Calculations on the reaction RuCpEt(CO)2 → Ru(C5H5)Et(CO)* + CO (RuCpEt(CO)2 = dicarbonyl(cyclopentadienyl)(ethyl)ruthenium) at a full inhibitor layer of acetic acid (bound by AcOH + NH2* → C2H3O2* + NH3; 4.3 per nm²), less one molecule per cell, on a-Si₃N₄ surface bearing 4.3 NH₂ groups and 4.3 NH groups per nm² (supercell area of 1.16 nm²) with rev-vdW-DF2//r²SCAN+rVV10 (remark: not checked against measurements; its edge-sharing tetrahedra may be unusually reactive; one patch of a glass that a learned potential made; the separated products may be too high; the slab has a lower form) yield a reaction energy including product desorption, relative to the separated reactants of 1.40 eV.

With r²SCAN+rVV10//rev-vdW-DF2, we obtain for the reaction MoO(C2H5)Cl3* → MoO(C2H4)Cl3* + H* on Mo(110) (remark: this method puts whole depositions too far uphill) a ΔE_rxn (species adsorbed separately) of -1.02 eV.

Calculations on N₂* → 2 N* on F-precovered Ir(211) (11.0 F/nm²) (A = 1.09 nm²) with r²SCAN+rVV10//rev-vdW-DF2 (remark: not checked against measurements; the layer rearranges into a higher form than its reference, and a lower one may exist) yield a ΔE_rxn (species adsorbed separately) of 1.81 eV.

With HSE06-D3(BJ)//r²SCAN+rVV10, we obtain for the reaction O-H* + Ru(EtCp)2 → O-Ru(EtCp)* + EtCpH (Ru(EtCp)2 = bis(ethylcyclopentadienyl)ruthenium) at a full inhibitor layer of benzoic acid (bound by PhCOOH + OH* → C7H5O2* + H2O; 0.7 per nm²) on methylated amorphous SiO2 (a model of SiOCH), with 2.8 Si-CH3 and 1.4 OH per nm² (1.45 nm² cell) (remark: not checked against measurements; one patch of a glass that a learned potential made; the slab may have a lower form) a ΔE_rxn (separated reactants → adsorbed products) of 1.15 eV.